Calculated properties

transition-state theory on rev-vdW-DF2//r2SCAN+rVV10 (no better than guessing on published processes) predicts that the initial uptake of MoO2Cl2 after the inhibitor butanal (100 Pa; a layer with a one-molecule gap in each cell wherever it stays) on bare Mo(110) against ZrO₂(1̄11) (monoclinic, hydroxylated, 4.5 bridging OH per nm²) (10 Pa precursor partial pressure) (remark: this method missed its lab check on sticking probabilities; first steps on ideal surfaces, not a film's selectivity; the limits are for a further step that takes 1 s or no time; this approach missed its lab check on selectivity; uptake on Mo(110) is rough; uptake on ZrO2 is rough) has a lower limit of log10 of the uptake rate on Mo(110) over that on ZrO2 (550 °C) of -1.9 and a upper limit of log10 of the uptake rate on Mo(110) over that on ZrO2 (550 °C) of 0.0.
r2SCAN-D4//ωB97X-D3(BJ) gives the GeF₃ + Cl⁺ + 2e⁻ channel in the electron ionization of gas-phase GeF₃Cl (remark: not checked against measurements) a thermochemical threshold energy at 0 K of 16.95 eV.
PBEsol + Landauer transport gives the asymmetric 52.2° grain boundary (3 -4 0)/(2 -11 10) (Σ75) in CsCl-type RuAl (remark: the same calculation in r2SCAN missed its lab check on pure metals' clean boundaries) a specific resistance of 1.28 fΩ m², a mean electron reflection probability (incident from the (3 -4 0) grain) of 63.5 %, a mean electron reflection probability (incident from the (2 -11 10) grain) of 63.6 % and a Landauer conductance per area of 0.4970 ×10¹⁵ S/m².
optB88-vdW//rev-vdW-DF2 predicts that SiI₂CH₃(ads) → CH₃(ads) + SiI₂(ads) on Si-terminated t-WSi₂(112) (remark: not checked against measurements; a pose with a barely broken bond is lower) has a reaction energy (each species adsorbed separately) of -0.24 eV.
r2SCAN+rVV10//rev-vdW-DF2 gives IrF adsorbed on Ir(111) already carrying 3.9 C adatoms per square nanometre (1.03 nm² surface supercell) (remark: the same calculation in rev-vdW-DF2 missed its lab check on clean surfaces; the search may have missed a lower arrangement of the layer) a formation energy (against Ir(s), HF(g) and H2(g)) of 0.64 eV and a change in adsorption energy from the clean surface (positive if weaker) of -0.02 eV.
transition-state theory on optB88-vdW//r2SCAN+rVV10 (no better than guessing on published processes) predicts that the initial uptake of Mo(CO)6 after the inhibitor benzenethiol (100 Pa; a layer with a one-molecule gap in each cell wherever it stays) on clean Mo(110) surface versus an a-SiO₂ surface with 4.1 OH groups per nm² (10 Pa precursor partial pressure) (remark: r2SCAN+rVV10 missed its lab check on sticking probabilities; first steps on ideal surfaces, not a film's selectivity; one patch of a glass that a learned potential made; the slab has a lower form; this approach missed its lab check on selectivity; uptake on Mo(110) may be too high) has a log10 of the uptake rate on Mo(110) over that on SiO2 (150 °C) of 7.1, a log10 of the uptake rate on Mo(110) over that on SiO2 (250 °C) of 6.6 and a log10 of the uptake rate on Mo(110) over that on SiO2 (350 °C) of 6.2.
r2SCAN+rVV10//rev-vdW-DF2 predicts that (CH3)3CNH2 adsorbed on Mo/Si-terminated tetragonal MoSi2(110) (remark: the same calculation in rev-vdW-DF2 missed its lab check) has an adsorption energy (negative if bound) of -1.43 eV and a formation energy (against CH4(g), NH3(g) and H2(g)) of 1.50 eV.
PBE0-D3(BJ)//ωB97X-D3(BJ) gives the gas-phase ion-pair formation e⁻ + Mo(CO)4(NMe3) → Mo(CO)3(NMe3)⁻ + CO⁺ + e⁻ (remark: not checked against measurements) a thermochemical threshold energy at 0 K of 14.90 eV.
transition-state theory on optB88-vdW//r2SCAN+rVV10 predicts that the reaction FC6H4NH2 → C6H5FN* + H* (by N-H scission, opening one of the surface's Si-O bonds) on amorphous SiO2 with 4.1 OH per nm² (1.45 nm² cell, gas at 10 Pa) (remark: r2SCAN+rVV10 missed its lab check on sticking probabilities; one patch of a glass that a learned potential made; the slab has a lower form; with estimated vibrations) has a log10 of the rate constant of the reaction from the adsorbed state in s⁻¹ (250 °C) of -4.7.
RPBE+D4 gives interstitial F at the coincidence interface of Pnma NiSi(010) with two sheets of graphene (one solute in every 1.13 nm², 4:21 surface cells coincident, 12.6° twist, graphene lattice strained by 2.4% and 1%) (remark: not checked against measurements; an idealized interface, with no sites tried inside the graphene) a segregation energy from an interstitial site in bulk NiSi (negative if bound) (most stable site) of -5.25 eV.
a collision-limit estimate on ωB97M-V//PBE0-D3(BJ) gives the gas-phase reaction Si(SiCl3)(NMe2)3 → Si(NMe2)3 + SiCl3 (remark: not checked against measurements) a log10 of an upper bound on the high-pressure rate constant in s⁻¹ (200 °C) of -19.6, a log10 of an upper bound on the high-pressure rate constant in s⁻¹ (300 °C) of -12.6 and a log10 of an upper bound on the high-pressure rate constant in s⁻¹ (400 °C) of -7.7.
DFT-HSE06 gives Ti at an interstitial site in monoclinic GaAl₇N₈ (space group No. 8) (atomically ordered alloy) (remark: a lower state may be missing; less sure for a partly filled d or f shell; the host's gap may be too narrow; this method missed its lab check) a transition level above valence band (+1/0) of 4.07 eV, a transition level below conduction band (+1/0) of 1.15 eV, a transition level above valence band (0/-2) of 4.80 eV and a transition level below conduction band (0/-2) of 0.43 eV.
rev-vdW-DF2//r2SCAN+rVV10 gives the reaction Mo(NtBu)2(NMe2)2 → C12H29MoN4* + H* (by C-H scission; Mo(NtBu)2(NMe2)2 = bis(tert-butylimido)bis(dimethylamido)molybdenum) on bare Mo(110) slab (1.54 nm² surface unit cell) (remark: not checked against measurements) a reaction energy (from the separated reactants to the adsorbed products, with the surface annealed) of -5.51 eV.
DFT (LDA) gives tetragonal (P42/nmc) Hf₀.₅Zr₀.₅O₂ co-doped with La on 6.25% and Ga on 6.25% of the cation sites, with compensating vacancies on 3.12% of the O sites (0 GPa, Hf₁₄Zr₁₄La₂Ga₂O₆₂ quasirandom supercell, single configuration) (remark: not checked against measurements) a shortest edge of the pseudocubic cell of 5.047 Å, a middle edge of the pseudocubic cell of 5.080 Å and a longest edge of the pseudocubic cell of 5.099 Å.
ωB97M-V/SMD//B3LYP-D4 predicts that the transition state in the aqueous oxidation of the Si-Si bond of SiH2(SiH3)-SiH3 (a cluster model of silicon) by H2O2 with HF (3 further explicit waters, etchant at 1 mol/L, its parts already together, one-step oxidation; at this point: 2 Si-O bonds form, Si-Si breaks, O-O breaks and 2 H transfers) has a Si-Si Wiberg bond order (bond to the leaving group) of 0.73, an intrinsic atomic orbital charge on the central Si of 0.17 e, an intrinsic atomic orbital charge on the leaving Si of 0.63 e and a Si-O Wiberg bond order (forming bond) of 0.16.
r2SCAN + transition-state theory with a kT/h prefactor gives V_O near the interface of an amorphous Al₂O₃ layer on bixbyite In₂O₃(001) (0.0 Å into the amorphous Al2O3 from interface 2, total charge 0, reaction: the O vacancy + H2 → 2 H on its cations) (remark: one path at one site in one model; not checked against measurements) a log10 of the zero-point-corrected forward rate per second (at 125 °C) of 10.8, a log10 of the zero-point-corrected forward rate per second (at 400 °C) of 11.9, a log10 of the zero-point-corrected reverse rate per second (at 125 °C) of 5.3 and a log10 of the zero-point-corrected reverse rate per second (at 400 °C) of 8.6.
harmonic transition-state theory on RPBE//rev-vdW-DF2 gives SiF₂N(CH₃)₂* dissociation into N(CH₃)₂* and SiF₂* on the Co/Si-terminated CoSi(100) surface a log10 of the forward rate constant in s⁻¹ (200 °C) of 4.9, a log10 of the forward rate constant in s⁻¹ (300 °C) of 6.4, a log10 of the forward rate constant in s⁻¹ (400 °C) of 7.5 and a log10 of the backward rate constant in s⁻¹ (300 °C, per site at unit coverages) of 9.3.
optB88-vdW//rev-vdW-DF2 gives the reaction CH3CNHC* → CH3CNC* + H* on Ru(10-15) (remark: the same calculation in rev-vdW-DF2 missed its lab check) an activation barrier from the adsorbed reactant of 1.28 eV.
B2GP-PLYP-D3(BJ)//ωB97X-D3(BJ) predicts that the gas-phase ion-pair formation e⁻ + AlH2(SiMe3) → AlH(SiMe3)⁺ + H⁻ + e⁻ (remark: not checked against measurements) has a thermochemical threshold energy at 0 K of 8.85 eV.
DD-PBE0 on HSE06 geometries gives a pair made of antisite N on the O sublattice and an O monovacancy in sinoite (Si₂N₂O) (charge 0, spin 1/2, about Cs symmetry, nucleus: Si with 1 O at 1.63 Å and 3 N at 1.72 Å, 4.16 Å from the atom with the most spin, mean of 2 alike) a net spin on the atom (in its Voronoi cell) of 0.004 electrons.
PBEsol + transition-state theory with r2SCAN vibrations gives hafnium-on-silicon-site plus silicon monovacancy pair in orthorhombic HfSi₂ (space group No. 63) (remark: the same calculation in r2SCAN missed its lab check on diffusion in compounds) a log10 of the defect's own diffusion coefficient in cm²/s at 300 °C (along c) of -13.3.
ωB97M-V//ωB97X-D3(BJ) predicts that gaseous GaH3(NHMe2) (name: (dimethylamine)trihydridogallium) (remark: not checked against measurements; the ion is at best metastable; a dipole-bound anion wouldn't show in this basis) has an adiabatic electron affinity (the anion is in loosely held pieces) of -0.48 eV.
B2GP-PLYP-D3(BJ)//ωB97X-D3(BJ) gives the gas-phase dissociative ionization e⁻ + GeHBr3 → GeHBr2⁺ + Br + 2 e⁻ (remark: not checked against measurements) a thermochemical threshold energy at 0 K of 11.17 eV.
optB88-vdW//rev-vdW-DF2 gives BCl* dissociation to B* and Cl* on the Rh(111) surface (remark: the same calculation in rev-vdW-DF2 missed its lab check) an activation barrier from the adsorbed reactant of 1.10 eV.
transition-state theory on optB88-vdW//r2SCAN+rVV10 (no better than guessing on published processes) gives the initial uptake of tricarbonyl(trimethylenemethane)ruthenium with no inhibitor on disordered RuO2 layer on Ru(0001), with 3.8 OH per nm² (a model of ruthenium's native oxide) versus amorphous SiO2 with 4.1 OH per nm² (precursor at 10 Pa) (remark: r2SCAN+rVV10 missed its lab check on sticking probabilities; first steps on ideal surfaces, not a film's selectivity; one patch of a glass that a learned potential made; the reference surface relaxed to a lower form; the slab has a lower form; this approach missed its lab check on selectivity; uptake on oxidised Ru may be too low) a log10 of the uptake rate on oxidised Ru over that on SiO2 (150 °C) of 1.1.
rev-vdW-DF2 gives HCO adsorbed on Si-terminated Mo3Si(110) a shortest bond from adsorbate C to surface Si of 2.03 Å, a shortest bond from adsorbate C to surface Mo of 2.16 Å, a shortest bond from adsorbate O to surface Mo of 2.03 Å, a C-H bond length within the adsorbate of 1.11 Å and a C-O bond length within the adsorbate of 1.36 Å.
r2SCAN with semicore states gives an O atom (bonded to 2 In and 2 Ga at 1.82 to 2.22 Å) in amorphous In-Ga oxide (In:Ga = 2:1) (defect-free, quenched sample 2) (remark: such values missed their lab check; a learned potential made the glass) a quadrupole coupling C_Q of ¹⁷O of -2.54 MHz.
ωB97M-V/C-PCM//B3LYP-D4 gives the aqueous-phase hydrolysis of the Ge-O linkage by H₃O⁺ in the GeCl₂(OH)-OGeH₃ cluster representing GeO₂ (with 3 extra explicit water molecules and 1 M etchant, via an associative route) (remark: this method missed its lab check) a Gibbs energy barrier at 25 °C (largest rise from the reactants or any minimum reached first) of 63.8 kJ/mol and a log10 of the Eyring rate per bond in s⁻¹ (25 °C, 1 mol/L of etchant) of 1.6.
PBEsol ΔSCF on r2SCAN+rVV10 geometries gives a surface Si atom (bonded to 3 Co and 3 Si, and to Cl of the adsorbate; 0.1 Å below the adsorbate-free surface's top heavy atom) beside reacted AlMe2Cl (split into CH3AlCl (on Co and Si) and CH3 (on Si)) on clean CoSi₂(111) with the surface stacking sequence Si/Co/Si (adsorbed at a surface density of 0.91 × 10¹⁴ per cm²) (remark: its lab check passed, but had no case like this; other products may be lower) a core-level Si 2p3/2 binding energy (from the Fermi level, calibrated to one measured line) of 99.66 eV and a core-level Si 2p3/2 binding-energy shift (relative to the substrate's own line) of 0.09 eV.
DFT (LDA) gives perovskite-type CaTiO₃ ((001)-oriented film under -3% biaxial strain, space group Pm) (remark: not checked against measurements) a theoretical band gap of 2.66 eV.
DFT-r2SCAN predicts that a Ga atom (bonded to 4 O; 3.61 Å from the defect) at an O vacancy holding two H (charge 0; as two H on metals; the missing O was bonded to 1 In and 3 Zn; nearest metals Zn at 1.8 Å, In at 2.1 Å, Zn at 2.1 Å, Zn at 2.6 Å and Zn at 3.5 Å) in a-In–Ga–Zn–O with cation ratio In:Ga:Zn = 1:1:2 (remark: not checked against measurements; a learned potential made the glass; with the core hole its sign may differ) has an initial-state Ga 1s binding-energy shift (relative to its element's mean in the defect-free film) of -0.26 eV and an initial-state Ga 1s binding-energy shift (relative to the same atom without the defect) of -0.06 eV.
harmonic transition-state theory on rev-vdW-DF2 gives dissociation of adsorbed CH₃C(CH₂)CH₃ into CH₃C(CH)CH₃* and H* on Al-terminated Al₃Ti(110) (remark: this method missed its lab check on barriers; the surface itself rearranges) a log10 of the forward rate constant in s⁻¹ (200 °C) of 1.6, a log10 of the forward rate constant in s⁻¹ (300 °C) of 3.3, a log10 of the forward rate constant in s⁻¹ (400 °C) of 4.4, a log10 of the backward rate constant in s⁻¹ (300 °C, per site at unit coverages) of 4.3 and a log10 of the reaction probability per collision from the gas (300 °C) of -8.4.